DFT results

Task: estimate the vdW-DF2 result for PtHf2Se3Te3 (Cm, #8).
Answer: theoretical lowest direct band-gap energy E_dir 0.438 eV

Q: What does OFR2 give for Sn3GeS4Se4 (Pm, #6)?
A: The theoretical lowest direct band-gap energy E_dir is 0.752 eV.